First-principles data

ZrNbN2 (Imma), +1% uniaxial strain along [100], other dimensions held; PBEsol; density of states within about 0.4 eV of the Fermi level 0.388 states/eV per atom; energy relative to the unstrained cell 1.601 meV/atom; uniaxial stress, positive in tension 4.922 GPa
WMo2ReS8 (Pmm2), -1.2% uniaxial strain along [010]; PBE; density of states within about 0.4 eV of the Fermi level 0.241 states/eV per atom
ordered W0.25Mo0.75Te2 (Pm); r2SCAN; density of states within about 0.4 eV of the Fermi level 0.310 states/eV per atom
Ta3ReS8 (P-6m2), at 1.5 GPa; PBE+D3(BJ); density of states within about 0.4 eV of the Fermi level 0.608 states/eV per atom; spin polarisation near the Fermi level 2.06 %; largest spin moment on one atom 0.164 μB
Sr3CdFe2O6 (C2/m), -1.6% biaxial strain in the (100) plane; PBE; density of states within about 0.4 eV of the Fermi level 0.352 states/eV per atom; spin polarisation near the Fermi level -54.79 %; largest spin moment on one atom 2.812 μB; energy relative to the unstrained cell 5.169 meV/atom; mean in-plane stress, positive in tension -3.124 GPa
AgCuIn (Cm); r2SCAN; density of states within about 0.4 eV of the Fermi level 0.221 states/eV per atom
Ti2NbVO8 (C2/m), at 6 GPa; PBE; density of states within about 0.4 eV of the Fermi level 0.359 states/eV per atom; spin polarisation near the Fermi level 73.22 %; largest spin moment on one atom 1.520 μB
Ge4Si5C3 (P3m1), at 6 GPa; PBE+D3(BJ) (remark: doubtful); density of states within about 0.4 eV of the Fermi level 0.163 states/eV per atom
ordered TiTa0.5Nb0.5Si4 (Cm); optB88-vdW; density of states within about 0.4 eV of the Fermi level 0.394 states/eV per atom
T2-V5B2Si, +2% biaxial strain in the (001) plane, other dimensions held; AM05; density of states within about 0.4 eV of the Fermi level 0.496 states/eV per atom; energy relative to the unstrained cell 15.86 meV/atom; mean in-plane stress, positive in tension 11.22 GPa
ZrNb4VN6 (P3m1); PBEsol; density of states within about 0.4 eV of the Fermi level 0.531 states/eV per atom
ordered Mg7Al0.5Ga0.5 (Amm2); PW91; density of states within about 0.4 eV of the Fermi level 0.380 states/eV per atom
Li4NbAg3O8 (C2/m); revPBE; density of states within about 0.4 eV of the Fermi level 0.336 states/eV per atom
ordered WS0.75Te1.25 (Pm); vdW-DF-cx; density of states within about 0.4 eV of the Fermi level 0.285 states/eV per atom
Ti3C2Sn MAX phase; WC; density of states within about 0.4 eV of the Fermi level 0.330 states/eV per atom
NbWS3Te (Pm); optB88-vdW (remark: doubtful); density of states within about 0.4 eV of the Fermi level 0.498 states/eV per atom